[r²SCAN] Pd3Ge2 (space group Cmcm): minimum palladium–germanium bond distance d_min = 2.55 Å
[r²SCAN] Hf4MnNiP2 (space group Pm, no. 6): minimum nickel–phosphorus bond distance d_min = 2.28 Å, minimum manganese–phosphorus bond distance d_min = 2.34 Å, minimum hafnium–nickel bond distance d_min = 2.67 Å, minimum hafnium–manganese bond distance d_min = 2.69 Å, minimum hafnium–phosphorus bond distance d_min = 2.69 Å
[r²SCAN] Ca8Pd5Pt (space group I-4, no. 82): minimum calcium–palladium bond distance d_min = 2.90 Å, minimum calcium–platinum bond distance d_min = 2.90 Å
[r²SCAN] AgAlMg (space group Pnma, no. 62): minimum silver–aluminum bond distance d_min = 2.62 Å, minimum magnesium–silver bond distance d_min = 2.84 Å
[r2SCAN+rVV10] Cl3I3Ru2 (space group Pm, no. 6): minimum ruthenium–chlorine bond distance d_min = 2.33 Å, minimum ruthenium–iodine bond distance d_min = 2.65 Å
[r2SCAN+rVV10] C14H19NO4 (space group P-1, no. 2): minimum carbon–hydrogen bond distance d_min = 1.08 Å, minimum oxygen–nitrogen bond distance d_min = 1.25 Å, minimum carbon–nitrogen bond distance d_min = 1.30 Å, minimum carbon–oxygen bond distance d_min = 1.36 Å, d_NN(C–C) = 1.38 Å
[r²SCAN] LaPtAuSn2 (space group P4/nmm): minimum platinum–tin bond distance d_min = 2.60 Å, minimum gold–tin bond distance d_min = 2.77 Å, minimum lanthanum–tin bond distance d_min = 3.49 Å
[r2SCAN+U] F6O2V3 (space group P-1, no. 2): minimum vanadium–oxygen bond distance d_min = 1.67 Å, minimum vanadium–fluorine bond distance d_min = 1.92 Å
[r2SCAN+rVV10] Tl2HgSiS4 (space group I-42m): minimum silicon–sulfur bond distance d_min = 2.15 Å, minimum mercury–sulfur bond distance d_min = 2.60 Å, minimum thallium–sulfur bond distance d_min = 3.19 Å
[r²SCAN] CeFe2Si2 (space group I4/mmm): minimum iron–silicon bond distance d_min = 2.42 Å, minimum cerium–silicon bond distance d_min = 3.05 Å
[r2SCAN+rVV10] Ca2Sb2Yb (space group P-3m1, no. 164): minimum calcium–antimony bond distance d_min = 3.06 Å, minimum ytterbium–antimony bond distance d_min = 3.33 Å
[r²SCAN] Zr8Co2Ni (space group C2/m): minimum zirconium–cobalt bond distance d_min = 2.37 Å, minimum zirconium–nickel bond distance d_min = 2.68 Å